Calculated properties

r²SCAN gives an In atom (bonded to 5 O; 3.11 Å from the defect) at an O vacancy (charge +2; the missing O was bonded to 1 In and 3 Zn; nearest metals Zn at 2.4 Å, Zn at 2.5 Å, Zn at 2.7 Å, Zn at 3.1 Å and In at 3.1 Å) in amorphous In-Zn mixed oxide with a molar In-to-Zn ratio of 1:5 (remark: not checked against measurements; a learned potential made the glass; includes a lasting rearrangement of the glass; without the cell's charged background, about 0.2 eV higher per unit of positive charge; with the core hole its sign may differ) an In 1s BE shift (initial state only) vs. mean In BE of the defect-free film of 0.26 eV and an initial-state In 1s core-level binding energy shift relative to the same atom in the defect-free structure of 0.20 eV.